Compound; Symmetry; Case; Functional; Remark; Result
PbN3Br; Pnma; -; HSE06; -; ΔH_f 0.08 eV per atom
InAgMg2Te4; #121; substitutional Pb on the In site (Pb(In)), substituted fraction x = 1/5; r2SCAN; -; "total magnetic moment per cell 1 Bohr magnetons; largest on-site spin moment 0.127 Bohr magnetons"
V2Nb4C3; #157; (10-10) face, 9.1 Å thick; r2SCAN; -; calculated energy gap 0.00 eV
Sc2MgGeO6; #146; substitutional Zr on the Sc site (Zr(Sc)) (site 1 of 2), substituted fraction x = 1/14; HSE06; -; "calculated widest band gap in the vicinity of the Fermi level 5.399 eV; calculated HOMO-LUMO energy gap ΔE_HL 0.811 eV; total magnetic moment per cell 1 Bohr magnetons; largest on-site spin moment 0.389 Bohr magnetons"
beta-MoMgO4; -; substitutional Zn on the Mg site (Zn(Mg)) (site 2 of 2), substituted fraction x = 1/4; PBEsol; doubtful: two programs disagree under PBEsol; imaginary refractive index (193 nm) 1.063
GaPt3; #140; (101) face, 6.7 Å thick; PBEsol; -; surface energy 1.78 J/m²
Bi3Y4; #220; substitutional Sn on the Bi site (Sn(Bi)), substituted fraction x = 1/12; PET-MAD-S 1.6 (machine-learned potential); -; energy of substitution -0.05 eV
K2TeBr6; #14; substitutional S on the Br site (S(Br)) (site 2 of 3), substituted fraction x = 1/24; HSE06; -; energy of substitution 2.19 eV
HfZrSbAs; P63mc; Nb substituting for Zr, 1 in 8; mBEEF; doubtful: it includes the strain energy of another functional's geometry; energy of substitution 1.52 eV
NiInGe; #216; neutral vacant In site (Va(In)), supercell of 24 atoms; r2SCAN; -; "average displacement of first-nearest-neighbor atoms away from the defect site -0.089 angstrom; largest atomic shift in the host crystal 0.089 angstrom"
Hf3MgN4; #221; neutral vacant Mg site (Va(Mg)), supercell of 32 atoms; OFR2; doubtful; DOS near E_F (about ±0.4 eV) 0.125 states/eV per atom
ordered TaAs0.4P0.6; #187; substitutional Al on the As site (Al(As)), substituted fraction x = 1/6; PBEsol; -; DOS near E_F (about ±0.4 eV) 0.301 states/eV per atom